| Crystal | Space group | Theory | Remark | Net magnetic moment [μB per atom] |
|---|---|---|---|---|
| Sb2O3 (diantimony trioxide) | C2/c, no. 15 | r²SCAN | - | 0.00 |
| lutetium hafnium tantalum oxide LuHfTaO6 | C2/c, no. 15 | GGA-PBE | - | 0.00 |
| La2HfN2Te2 | I4/mmm, no. 139 | r²SCAN+rVV10 | - | 0.00 |
| LiCuS | P63/mmc | r²SCAN+rVV10 | - | 0.00 |
| MnO (manganese monoxide) | Fm-3m, no. 225 | r²SCAN+U | - | 0.50 |
| SmRu2SiN | Cmcm, no. 63 | GGA-PBE | 4f moments left out | 0.00 |
| KSrNbO4 | P-1 | r²SCAN | - | 0.00 |
| ScTiB4 | P6/mmm | r²SCAN | - | 0.00 |